[GGA-PBEsol] InAl5As3Sb3 [#156] (remark: without LO-TO splitting): top optical phonon = 365 cm⁻¹
[GGA-PBEsol] Nb3Mo3SiGe [R3] (remark: without LO-TO splitting): top optical phonon = 310 cm⁻¹
[GGA-PBEsol] Ba2CoLiN [#123] (remark: without LO-TO splitting): top optical phonon = 773 cm⁻¹
[EAM (force field)] CoW3 [#225] (remark: without LO-TO splitting): top optical phonon = 209 cm⁻¹
[HSE06 hybrid DFT] MgZnGe [#194] (remark: without LO-TO splitting): top optical phonon = 251 cm⁻¹
[EAM (force field)] Co2PtNi3 [P3m1] (remark: without LO-TO splitting): top optical phonon = 308 cm⁻¹
[MACE-MPA-0 (machine-learned potential)] Pt4Fe4Ga [#139] (remark: without LO-TO splitting): top optical phonon = 214 cm⁻¹
[GGA-PBEsol] ordered Ge0.5Si2.5N4 [#216] (remark: without LO-TO splitting): top optical phonon = 960 cm⁻¹